First-principles data

Ti$_3$V$_2$Mo$_3$C$_8$ (P6$_3$/mmc, no. 194)
functional: r²SCAN
bulk modulus: 315 GPa